Mn11Co4O24 (#8)
functional: r²SCAN+U
formation energy: -1.8 eV per atom

MgS2O7 (#44)
functional: hybrid DFT (HSE06)
formation energy: -1.7 eV per atom